First-principles data

[ωB97M-V/SMD//B3LYP-D4 with no outer waters] aqueous equilibrium [ZrF2(OH)2(H2O)2] + HF + H2O ⇌ [ZrF3(OH)(H2O)4] (remark: not checked against measurements, and ωB97M-V/SMD's mean absolute error on binding constants is 8.1 log units): log K at 25 °C = 5.0, ΔG° of reaction at 25 °C = -28.4 kJ/mol
[LC-ωPBE-D3(BJ)/SMD//B3LYP-D4 with no outer waters] complexation of aqueous [Ge(OH)4] by H4SiO4 to form [Ge(H3SiO4)(OH)3] with loss of H2O, ligand, in any protonation state: silicate (remark: not checked against measurements, and ωB97M-V/SMD's mean absolute error on binding constants is 8.1 log units): log K at 25 °C = -0.3
[ωB97M-V/SMD//B3LYP-D4 with 12 explicit outer waters] the aqueous equilibrium [TeOF3(OH)2]⁻ + HF ⇌ [TeOF4(OH)]⁻ + H2O (remark: not checked against measurements, and ωB97M-V/SMD's mean absolute error on binding constants is 1.8 log units): log K at 25 °C = -1.3, ΔG° of reaction at 25 °C = 7.3 kJ/mol
[r2SCAN-D4/SMD//B3LYP-D4 with no outer waters] reaction of [TeO(OH)5]⁻ with C3H4O4 in water to give [Te(C3H2O4)(OH)5]⁻ and H2O, ligand, in any protonation state: malonate (remark: not checked against measurements, and ωB97M-V/SMD's mean absolute error on binding constants is 8.1 log units): log K at 25 °C = 3.4
[DLPNO-CCSD(T)/CBS//B3LYP-D4 plus ωB97M-V/SMD solvation with no outer waters] complexation of aqueous [Hf(OH)4(H2O)2] by CH4N2O to form [Hf(CH4N2O)(OH)4(H2O)] with loss of H2O, ligand, in any protonation state: urea (remark: not checked against measurements, and ωB97M-V/SMD's mean absolute error on binding constants is 8.1 log units): log K at 25 °C = 1.5
[r2SCAN-D4/SMD//B3LYP-D4 with no outer waters and a literature proton hydration energy] aqueous ligand substitution [TeCl2(OH)2(H2O)] + H⁺ + Cl⁻ → [TeCl3(OH)(H2O)] + H2O (remark: not checked against measurements, and ωB97M-V/SMD's mean absolute error on binding constants is 8.1 log units): log K at 25 °C = 4.4
[ωB97M-V/SMD//B3LYP-D4 with no outer waters] the aqueous equilibrium [Hf(HO2)(OH)3(H2O)2] + H2O2 ⇌ [Hf(HO2)2(OH)2(H2O)2] + H2O, ligand, in any protonation state: peroxide (remark: not checked against measurements, and ωB97M-V/SMD's mean absolute error on binding constants is 8.1 log units): log K at 25 °C = -1.0, ΔG° of reaction at 25 °C = 5.5 kJ/mol
[ωB97M-V/C-PCM//B3LYP-D4 with no outer waters and a literature proton hydration energy] aqueous equilibrium [Zr(OH)4(H2O)2] + HSO3⁻ + H⁺ ⇌ [Zr(SO3)(OH)2(H2O)4], ligand, in any protonation state: sulfite (remark: not checked against measurements, and ωB97M-V/SMD's mean absolute error on binding constants is 8.1 log units): log K at 25 °C = 6.5
[r2SCAN-D4/SMD//B3LYP-D4 with no outer waters and a literature proton hydration energy] aqueous equilibrium [Ti(OH)4(H2O)2] + HSO3⁻ + H⁺ ⇌ [Ti(SO3)(OH)2(H2O)2] + 2 H2O, ligand, in any protonation state: sulfite (remark: not checked against measurements, and ωB97M-V/SMD's mean absolute error on binding constants is 8.1 log units): log K at 25 °C = 9.7
[ωB97M-V/C-PCM//B3LYP-D4 with no outer waters] aqueous-phase ligand substitution step [Sn(HO2)2(OH)4]²⁻ + H2O2 ⇄ [Sn(HO2)3(OH)3]²⁻ + H2O, ligand, in any protonation state: peroxide (remark: not checked against measurements, and ωB97M-V/SMD's mean absolute error on binding constants is 8.1 log units): log K at 25 °C = 1.4
[LC-ωPBE-D3(BJ)/SMD//B3LYP-D4 with no outer waters] the aqueous equilibrium [Zr(OH)4(H2O)2] + C2H4O3 ⇌ [Zr(C2H2O3)(OH)2(H2O)3] + H2O, ligand, in any protonation state: glycolate (remark: not checked against measurements, and ωB97M-V/SMD's mean absolute error on binding constants is 8.1 log units): log K at 25 °C = 5.5
[r2SCAN-D4/SMD//B3LYP-D4 with 12 explicit outer waters] aqueous-phase ligand substitution step [Hf(OH)6]²⁻ + H2O2 ⇄ [Hf(O2)(OH)4(H2O)]²⁻ + H2O, ligand, in any protonation state: peroxide (remark: not checked against measurements, and ωB97M-V/SMD's mean absolute error on binding constants is 1.8 log units; a structure keeps a stray imaginary mode): log K at 25 °C = 6.1
[PBE0-D3(BJ)/SMD//B3LYP-D4 with no outer waters] complexation of aqueous [Sb(OH)3] by C2H8O7P2 to form [Sb(C2H6O7P2)(OH)(H2O)] with loss of H2O, ligand, in any protonation state: 1-hydroxyethane-1,1-diphosphonate (remark: not checked against measurements, and ωB97M-V/SMD's mean absolute error on binding constants is 8.1 log units): log K at 25 °C = 6.8
[ωB97M-V/C-PCM//B3LYP-D4 with no outer waters] the aqueous equilibrium [WO2(C2H3O2)(OH)3]²⁻ + C2H4O2 ⇌ [WO2(C2H3O2)2(OH)2]²⁻ + H2O, ligand, in any protonation state: acetate (remark: not checked against measurements, and ωB97M-V/SMD's mean absolute error on binding constants is 8.1 log units): log K at 25 °C = 4.5
[ωB97M-V/SMD//B3LYP-D4 with no outer waters] complexation of aqueous [CrO2(OH)2] by H4SiO4 to form [CrO2(H3SiO4)(OH)] with loss of H2O, ligand, in any protonation state: silicate (remark: not checked against measurements, and ωB97M-V/SMD's mean absolute error on binding constants is 8.1 log units): log K at 25 °C = -1.2, ΔG° of reaction at 25 °C = 6.8 kJ/mol
[LC-ωPBE-D3(BJ)/SMD//B3LYP-D4 with no outer waters and a literature proton hydration energy] binding of HSO4⁻ to [Ta(SO4)(OH)3(H2O)2] in water with uptake of one H⁺ to form [Ta(SO4)2(OH)(H2O)3] and H2O, ligand, in any protonation state: sulfate (remark: not checked against measurements, and ωB97M-V/SMD's mean absolute error on binding constants is 8.1 log units): log K at 25 °C = -8.6
[ωB97M-V/SMD//B3LYP-D4 with no outer waters] reaction of [WOF4(OH)]⁻ with HF in water to give [WOF5]⁻ and H2O (remark: not checked against measurements, and ωB97M-V/SMD's mean absolute error on binding constants is 8.1 log units): log K at 25 °C = 3.3, ΔG° of reaction at 25 °C = -18.7 kJ/mol
[r2SCAN-D4/SMD//B3LYP-D4 with 12 explicit outer waters] complexation of aqueous [MoOF3(OH)(H2O)] by HF to form [MoOF4(H2O)] with loss of H2O (remark: not checked against measurements, and ωB97M-V/SMD's mean absolute error on binding constants is 1.8 log units; a species often fell apart among outer waters): log K at 25 °C = -4.3
[PBE0-D3(BJ)/SMD//B3LYP-D4 with 12 explicit outer waters] complexation of aqueous [Ge(OH)4] by C3H6O3 to form [Ge(C3H4O3)(OH)2(H2O)] with loss of H2O, ligand, in any protonation state: L-lactate (remark: not checked against measurements, and ωB97M-V/SMD's mean absolute error on binding constants is 1.8 log units): log K at 25 °C = 4.9
[ωB97M-V/SMD//B3LYP-D4 with 12 explicit outer waters] complexation of aqueous [WO2(OH)2(H2O)2] by C2H4O2 to form [WO2(C2H4O2)(OH)2(H2O)] with loss of H2O, ligand, in any protonation state: acetate (remark: not checked against measurements, and ωB97M-V/SMD's mean absolute error on binding constants is 1.8 log units): log K at 25 °C = -0.5, ΔG° of reaction at 25 °C = 2.6 kJ/mol
[ωB97M-V/SMD//B3LYP-D4 with 12 explicit outer waters plus a DLPNO-CCSD(T) correction found without them] aqueous equilibrium [WO4]²⁻ + C2H4O2 + H2O ⇌ [WO2(C2H3O2)(OH)3]²⁻, ligand, in any protonation state: acetate (remark: not checked against measurements, and ωB97M-V/SMD's mean absolute error on binding constants is 1.8 log units): log K at 25 °C = -3.3
[PBE0-D3(BJ)/SMD//B3LYP-D4 with 12 explicit outer waters] the aqueous equilibrium [Ge(OH)5]⁻ + C2H2O4 ⇌ [Ge(C2O4)(OH)3(H2O)]⁻ + H2O, ligand, in any protonation state: oxalate (remark: not checked against measurements, and ωB97M-V/SMD's mean absolute error on binding constants is 1.8 log units): log K at 25 °C = 11.1
[PBE0-D3(BJ)/SMD//B3LYP-D4 with no outer waters] reaction [Zr(OH)4(H2O)2] + C2H5NO2 ⇌ [Zr(C2H4NO2)(OH)3(H2O)] + 2 H2O in aqueous solution, ligand, in any protonation state: glycinate (remark: not checked against measurements, and ωB97M-V/SMD's mean absolute error on binding constants is 8.1 log units): log K at 25 °C = 7.3
[ωB97M-V/SMD//B3LYP-D4 with no outer waters and a literature proton hydration energy] aqueous ligand substitution [ReO3Cl(H2O)2] + H⁺ + Cl⁻ → [ReO2Cl2(OH)(H2O)] + H2O (remark: not checked against measurements, and ωB97M-V/SMD's mean absolute error on binding constants is 8.1 log units): log K at 25 °C = -5.9, ΔG° of reaction at 25 °C = 33.9 kJ/mol